DFT results

PBEsol gives BaLaAuSi3 [#38] (remark: doubtful: it includes the strain energy of another functional's geometry) an E_form of -0.66 eV atom⁻¹.